DFT results

- IrPtCoAl3 in P4mm, (110) surface, 4.1 Å film: DFT-PBEsol density of states within about 0.2 eV of the Fermi level 1.050 states/eV per atom
- Fe3AlH in Pm-3m, neutral Al-on-Fe antisite, 40-atom cell, from the pure elements: MACE-MPA-0 (machine-learned potential) formation energy 0.26 eV
- MnCoPdNi (110) in Pmm2, no. 25, d_slab = 8.5 Å: revPBE work function 4.44 eV
- SiO2, (010) film, about 9 Å thick: DFT (LDA) electron affinity 5.35 eV
- PbFCl-type ZrOS (101), d_slab = 9.3 Å: revPBE ionization potential 5.09 eV
- SnGeS2 in Pmc21, no. 26: PET-OMAD-S (machine-learned potential) (remark: doubtful: it includes the strain energy of another functional's geometry) formation energy -0.37 eV/atom
- GeSb2S2Te2 in R3m, sheet, 1 layer: DFT-HSE06 calculated band gap 1.17 eV
- TiP-type ZrAs, silicon on the arsenic site (site 2 of 2), site fraction 1/16: DFT-r2SCAN (remark: doubtful: it includes the strain energy of another functional's geometry) substitution energy 1.32 eV
- Al6CoNi2 in P-31m, no. 162: MEAM (force field) transverse speed of sound in a polycrystal 3.018 km/s, elastic Debye temperature 416.7 K
- CuZr2, (001) slab, about 11 Å thick, with hafnium in place of the outermost zirconium: optB86b-vdW density of states within about 0.2 eV of the Fermi level 1.354 states/eV per atom, spin polarisation near the Fermi level -1.10 %, largest spin moment on one atom 0.471 μB
- Mn2NiAu (110) in P4/mmm, no. 123, d_slab = 4.2 Å: DFT (LDA) surface energy 2.16 J/m2
- WO3 in Pm-3m, no. 221, neutral lithium interstitial, 32-atom simulation cell: DFT-PBEsol largest shift of a host atom 0.033 Å